barium iridium boride BaIr2B2 (I4/mmm, #139), point defect C(i)^0, relative to the pure elements, supercell of 25 atoms
functional: TM
remark: doubtful: it includes the strain energy of another functional's geometry
formation energy: 0.4 eV

intermetallic IrPt2CuAl8 (C222, #21), point defect Cu(Pt)^0 (next to 8 Al and 2 Ir), relative to the pure elements, supercell of 36 atoms
functional: DFT-LDA
remark: doubtful: it includes the strain energy of another functional's geometry
formation energy: 1.3 eV

strontium magnesium iridium silicide SrMg2Ir4Si4 (I-42m, #121), point defect v(Ir)^0, relative to the pure elements, supercell of 33 atoms
functional: PET-OMat-S (machine-learned potential)
formation energy: 2.5 eV

Mg2Pb5S5Se2 (Cm), neutral Se vacancy (next to 6 Mg), 42-atom cell, from the pure elements
functional: AM05
remark: doubtful: it includes the strain energy of another functional's geometry
formation energy: 3.4 eV

calcium tin oxide Ca9Sn3O2 (P-3m1, #164), point defect v(Sn)^0 (site 2 of 2), relative to the pure elements, supercell of 28 atoms
functional: DFT (PBEsol)
formation energy: 4.0 eV

ZrNi5Si (P4/mmm), neutral Si interstitial, 28-atom cell, from the pure elements
functional: r2SCAN meta-GGA
formation energy: -0.5 eV

Br1 Na1 O2 (P21/c, #14), point defect v(Br)^0, relative to the pure elements, supercell of 32 atoms
functional: DFT-LDA
remark: doubtful: it includes the strain energy of another functional's geometry
formation energy: 1.4 eV

vanadium (Pm-3n, #223), point defect Va(V)^0 (12-fold site), relative to the pure elements, supercell of 32 atoms
functional: HSE06 hybrid DFT
remark: doubtful: it includes the strain energy of another functional's geometry
formation energy: 2.9 eV

magnesium cadmium mercury telluride MgCd2Hg2Te5 (Cm, #8), point defect v(Hg)^0 (site 1 of 2), relative to the pure elements, supercell of 30 atoms
functional: r2SCAN meta-GGA
remark: doubtful
formation energy: 2.0 eV

intermetallic Mg2TaPd9 (P4/mmm, #123), point defect v(Pd)^0 (site 2 of 4), relative to the pure elements, supercell of 24 atoms
functional: PET-OMAD-S (machine-learned potential)
formation energy: 1.3 eV

calcium chromium tantalum oxide Ca2CrTaO6 (C2/m, #12), point defect Cr(Ca)^0, relative to the pure elements, supercell of 40 atoms
functional: DFT (PBEsol)
remark: not the ground state
formation energy: 5.1 eV

lanthanum yttrium tin oxide La2Y2Sn2O (I4/mmm, #139), point defect O(i)^0, relative to the pure elements, supercell of 35 atoms
functional: HSE06 hybrid DFT
remark: doubtful: it includes the strain energy of another functional's geometry
formation energy: -4.7 eV